DFT results

1. ordered Hf$_{0.5}$Zr$_{0.5}$O$_{2}$ in Pc, monoclinic, manganese on the hafnium site, polar orthorhombic phase, Hf and Zr in alternate (001) planes, charge -2, spin 5/2, about C1 symmetry, nucleus: Zr with 7 O at 2.06 to 2.26 Å, 3.43 Å from the atom with the most spin: PBEsol on HSE06 geometries (remark: hardly checked against measurements for such a metal; the isotropic part lacks core polarization) ⁹¹Zr dipolar hyperfine term T (A∥ = a$_{iso}$ + 2T) -0.17 MHz
2. monoclinic ZrO2 in P21/c, Si on Zr's site next to a vacancy of O, charge -1, spin 1/2, on the O site with 3 Zr at a mean 2.09 Å, about C1 symmetry, nucleus: Zr with 7 O at 2.04 to 2.29 Å, 3.41 Å from the atom with the most spin: hybrid DFT (HSE06) (remark: the isotropic part lacks core polarization) ⁹¹Zr dipolar hyperfine term T (A∥ = a$_{iso}$ + 2T) -0.98 MHz